First-principles data

zinc oxide (R3m, rhombohedral) | r²SCAN | electron effective mass in the ab plane 0.20 m₀ | me* along c 0.20 m₀; vs lab value: ZnO (P63mc): electron mass 0.28 m_e (single crystal, in the basal plane, bare mass, magnetic field parallel to c, cyclotron resonance); ZnO (wurtzite, P63mc): electron mass 0.28 m_e (along c, 300 K)
barium strontium calcium bromide BaSrCaBr6 (P-31c, trigonal) | r2SCAN+rVV10 | electron effective mass in the ab plane 0.37 m₀ | me* along c 0.43 m₀
cesium tantalum fluoride Cs2TaF7 (C2/c, monoclinic) | r²SCAN | effective mass mn* for electrons 2° away from the c axis 12 m₀ | effective mass of electrons along the crystallographic b axis 41 m₀
BaCuScTe3 (Cmcm) | r2SCAN+rVV10 | electron effective mass along a 0.32 m₀ | effective mass of electrons along the crystallographic b axis 0.99 m₀ | me* along c 1.1 m₀
cesium lanthanum plutonium oxide Cs3La3PuO8 (R-3m, rhombohedral) | r²SCAN | electron effective mass in the ab plane 8.8 m₀ | me* along c 9.1 m₀
CaYAgTe2S (Cmcm, orthorhombic) | r2SCAN+rVV10 | electron effective mass along a 0.38 m₀ | effective mass of electrons along the crystallographic b axis 0.72 m₀ | me* along c 1.0 m₀
radium beryllium hydride RaBe2H6 (C2/c, monoclinic) | r²SCAN | effective mass of electrons at an angle of 3° to the normal of the (100) plane 0.28 m₀ | effective mass mn* for electrons 3° away from the c axis 0.77 m₀ | effective mass of electrons along the crystallographic b axis 1.3 m₀
KAg2SbS4 (I-42m, tetragonal) | r2SCAN+rVV10 | electron effective mass in the ab plane 0.26 m₀ | me* along c 0.32 m₀
CuZnP2O7 (P-1) | r²SCAN | effective electron mass at 8° to the [110] direction 10 m₀ | effective electron mass at 10° to the [1−10] direction 15 m₀
potassium silver yttrium bromide KAgY2Br8 (P2/m, monoclinic) | r2SCAN+rVV10 | effective mass of electrons along the crystallographic b axis 0.56 m₀ | effective electron mass at 7° to the [10−1] direction 17 m₀
cesium yttrium vanadium chloride CsYVCl6 (P312, trigonal) | r2SCAN+U+rVV10 | electron effective mass in the ab plane 3.7 m₀ | me* along c 13 m₀
manganese niobium molybdenum oxide MnNbMoO6 (P42nm, tetragonal) | r2SCAN+U | electron effective mass in the ab plane 1.9 m₀ | me* along c 32 m₀
rubidium yttrium neptunium oxide Rb2Y2NpO6 (C2/m, monoclinic) | r²SCAN | effective mass of electrons along the crystallographic b axis 5.9 m₀ | electron effective mass at 11° from the a axis 10 m₀ | electron effective mass at 11° from c* 32 m₀
Cs3BaMg2F9 (P-3m1) | r²SCAN | electron effective mass in the ab plane 0.48 m₀ | me* along c 0.51 m₀
C9H10F6O5 (P21) | r2SCAN+rVV10 | effective mass of electrons along the crystallographic b axis 3.6 m₀
Mg4Sb2O9 (P-1, triclinic) | r²SCAN | electron effective mass at 11° from the a axis 0.42 m₀ | electron effective mass at 17° from the b axis 0.44 m₀ | electron effective mass at 16° from c* 0.49 m₀
K2BiHCl6 (P1) | r2SCAN+rVV10 | effective electron mass at 18° to the [101] direction 2.3 m₀ | effective electron mass at 9° to the [011] direction 4.1 m₀ | effective electron mass at 12° to the [11−1] direction 5.0 m₀
Ag2CmO4 (C2/c, monoclinic) | r²SCAN | electron effective mass at 9° from c* 1.1 m₀ | electron effective mass at 9° from the a axis 1.5 m₀ | effective mass of electrons along the crystallographic b axis 1.7 m₀
strontium selenide SrSe3 (Aea2, orthorhombic) | r2SCAN+rVV10 | me* along c 0.43 m₀ | effective mass of electrons along the crystallographic b axis 0.55 m₀ | electron effective mass along a 0.58 m₀
Na2Dy2B2TeO10 (P21/c, monoclinic) | r²SCAN | electron effective mass at 2° from c* 0.58 m₀ | effective mass of electrons along the crystallographic b axis 0.69 m₀ | electron effective mass at 2° from the a axis 0.96 m₀
RbInCr2O8 (C2/m) | r²SCAN | effective mass of electrons along the crystallographic b axis 1.9 m₀ | electron effective mass along a 2.7 m₀ | effective electron mass along c* 42 m₀
C4H6B12Cs2I12N2 (C2/m, monoclinic) | r2SCAN+rVV10 | electron effective mass at 14° from c* 0.48 m₀ | effective mass of electrons along the crystallographic b axis 0.56 m₀ | electron effective mass at 14° from the a axis 0.96 m₀
PuSeF (P21/m, monoclinic) | r²SCAN | electron effective mass along a 2.6 m₀ | effective mass of electrons along the crystallographic b axis 12 m₀
KHSe3 (P-1) | r2SCAN+rVV10 | conduction-band effective mass along the [1−11] axis 0.16 m₀ | effective electron mass at 18° to the [1−1−1] direction 1.0 m₀ | effective electron mass at 8° to the [110] direction 7.8 m₀